Ga on Al's site next to Zr on Al's site in α-Al2O3 in R-3c (charge 0, spin 1/2, about C1 symmetry, nucleus: O with 2 Al at 1.82 to 1.86 Å, 1 Ga at 2.07 Å and 1 Zr at 2.19 Å, 2.19 Å from the atom with the most spin) was studied in hybrid DFT (HSE06) (remark: this charge is never the stable one), where its ¹⁷O isotropic hyperfine coupling constant equals -7.45 MHz, its anisotropic ¹⁷O hyperfine coupling constant b (A∥ = a + 2b) equals -3.71 MHz, its C<sub>Q</sub>(¹⁷O) equals 2.91 MHz, its η<sub>EFG</sub> equals 0.82, its Voronoi atomic spin population ρ equals 0.042 electrons and its s-orbital spin population in the atom's PAW sphere equals 0.001 electrons. Within hybrid DFT (HSE06), the nitrogen–gallium complex (N<sub>O</sub>–Ga<sub>i</sub>) in β-Ga<sub>2</sub>O<sub>3</sub> (charge +1, spin 1/2, on the O site with 3 Ga at a mean 1.87 Å, about Cs symmetry, nucleus: O with 4 Ga at 1.89 to 2.18 Å, 3.06 Å from the atom with the most spin) (remark: this charge is never the stable one) is found to have a ¹⁷O isotropic hyperfine coupling constant of -68.1 MHz, an anisotropic ¹⁷O hyperfine coupling constant b (A∥ = a + 2b) of -8.82 MHz, a C<sub>Q</sub>(¹⁷O) of -2.57 MHz, a η<sub>EFG</sub> of 0.66, a Voronoi atomic spin population ρ of 0.060 electrons and a s-orbital spin population in the atom's PAW sphere of 0.008 electrons. Within hybrid DFT (HSE06), the lutetium–zirconium complex (Lu<sub>Hf</sub>–Zr<sub>Hf</sub>) in monoclinic HfO<sub>2</sub> (charge 0, spin 1/2, about C1 symmetry, nucleus: O with 2 Hf at 2.00 to 2.09 Å and 1 Lu at 2.14 Å, 2.86 Å from the atom with the most spin) is found to have a ¹⁷O isotropic hyperfine coupling constant of -4.42 MHz, an anisotropic ¹⁷O hyperfine coupling constant b (A∥ = a + 2b) of -4.29 MHz, a C<sub>Q</sub>(¹⁷O) of 1.03 MHz, a η<sub>EFG</sub> of 0.20, a Voronoi atomic spin population ρ of 0.023 electrons and a s-orbital spin population in the atom's PAW sphere of 0.001 electrons. The silicon–silicon complex (Si<sub>Zr</sub>–Si<sub>Zr</sub>) in monoclinic ZrO<sub>2</sub> (charge +1, spin 1/2, about C1 symmetry, nucleus: O with 2 Si at 1.66 to 1.88 Å and 1 Zr at 2.37 Å, 4.26 Å from the atom with the most spin) was studied in PBEsol on HSE06 geometries, where its ¹⁷O isotropic hyperfine coupling constant equals -2.04 MHz, its anisotropic ¹⁷O hyperfine coupling constant b (A∥ = a + 2b) equals -5.89 MHz and its Voronoi atomic spin population ρ equals 0.035 electrons. Within r²SCAN on HSE06 geometries, the aluminum–yttrium complex (Al<sub>Hf</sub>–Y<sub>Zr</sub>) in HfZrO<sub>4</sub> in Pc (polar orthorhombic phase, Hf and Zr in alternate (001) planes, charge -1, spin 1/2, about C1 symmetry, nucleus: O with 1 Al at 1.93 Å, 1 Hf at 2.37 Å and 1 Y at 2.45 Å, with the most spin) (remark: this charge is never the stable one; in a test radical the isotropic part was over 25% off the all-electron value) is found to have a ¹⁷O isotropic hyperfine coupling constant of -92.3 MHz and an anisotropic ¹⁷O hyperfine coupling constant b (A∥ = a + 2b) of -113 MHz. The lithium–titanium complex (Li<sub>Mg</sub>–Ti<sub>Mg</sub>) in MgO in Fm-3m (charge 0, spin 1/2, about Cs symmetry, nucleus: O with 1 Ti at 2.05 Å, 4 Mg at 2.06 to 2.11 Å and 1 Li at 2.21 Å, 2.05 Å from the atom with the most spin) was studied in r²SCAN on HSE06 geometries (remark: in a test radical the isotropic part was over 25% off the all-electron value), where its ¹⁷O isotropic hyperfine coupling constant equals -2.44 MHz and its anisotropic ¹⁷O hyperfine coupling constant b (A∥ = a + 2b) equals -4.72 MHz. Within DD-PBE0 on HSE06 geometries, platinum on the titanium site (Pt<sub>Ti</sub>) in rutile TiO<sub>2</sub> (charge +2, spin 1, about C1 symmetry, nucleus: O with 1 Pt at 1.91 Å and 2 Ti at 2.14 to 2.16 Å, with the most spin, mean of 2 alike) is found to have a ¹⁷O isotropic hyperfine coupling constant of -15.5 MHz, an anisotropic ¹⁷O hyperfine coupling constant b (A∥ = a + 2b) of -39.6 MHz, a C<sub>Q</sub>(¹⁷O) of 7.26 MHz and a Voronoi atomic spin population ρ of 0.501 electrons. Manganese on the lanthanum site (Mn<sub>La</sub>) in A-type La<sub>2</sub>O<sub>3</sub> (charge -1, spin 5/2, about C3v symmetry, nucleus: O with 5 La at 2.43 to 2.81 Å, 3.4 Å from the atom with the most spin, mean of 3 alike) was studied in PBEsol on HSE06 geometries, where its ¹⁷O isotropic hyperfine coupling constant equals -1.02 MHz, its anisotropic ¹⁷O hyperfine coupling constant b (A∥ = a + 2b) equals -0.55 MHz, its C<sub>Q</sub>(¹⁷O) equals 1.07 MHz and its Voronoi atomic spin population ρ equals 0.015 electrons. Within r²SCAN on HSE06 geometries, Ru on Zn's site in wurtzite ZnO in P63mc (charge 0, spin 2, about Cs symmetry, nucleus: O with 4 Zn at 1.97 to 1.98 Å, 3.59 Å from the atom with the most spin) (remark: in a test radical the isotropic part was over 25% off the all-electron value) is found to have a ¹⁷O isotropic hyperfine coupling constant of -0.72 MHz and an anisotropic ¹⁷O hyperfine coupling constant b (A∥ = a + 2b) of -0.37 MHz. Within PBEsol on HSE06 geometries, N on O's site next to P on Si's site in HfSiO4 in I41/amd (charge +1, spin 1/2, about Cs symmetry, nucleus: O with 1 P at 1.54 Å and 2 Hf at 2.18 to 2.42 Å, 2.42 Å from the atom with the most spin) is found to have a ¹⁷O isotropic hyperfine coupling constant of 1.15 MHz, an anisotropic ¹⁷O hyperfine coupling constant b (A∥ = a + 2b) of -4.79 MHz, a C<sub>Q</sub>(¹⁷O) of -4.91 MHz and a Voronoi atomic spin population ρ of 0.028 electrons. Within r²SCAN on HSE06 geometries, Al on Ge's site next to Ga on Ge's site in rutile GeO2 in P42/mnm (charge 0, spin 1, about Cs symmetry, nucleus: O with 3 Ge at 1.89 to 1.90 Å, 4.91 Å from the atom with the most spin, mean of 2 alike) (remark: in a test radical the isotropic part was over 25% off the all-electron value) is found to have a ¹⁷O isotropic hyperfine coupling constant of -2.54 MHz and an anisotropic ¹⁷O hyperfine coupling constant b (A∥ = a + 2b) of -3.63 MHz.